With rSCAN, we obtain for TaPt4S6Se4 (space group P3m1) a density of states N(E) averaged over approximately EF ± 0.4 eV of 0.210 states/eV per atom.

With r2SCAN, we obtain for Pb3SnSe2Te2 (space group R3m, no. 160) a formation enthalpy of -0.52 eV atom⁻¹.

Calculations on FeNi4Zn3 (space group P4/mmm, no. 123) (-1% biaxial strain in the (001) plane) with BEEF-vdW yield a volume per atom of 12.1 Å^3/atom.

With SevenNet-l3i5 (machine-learned potential), we obtain for FeNi4In5 (space group P4/mmm, no. 123) a C44 of 38.37 GPa and a Poisson's ratio (Hill) of 0.422.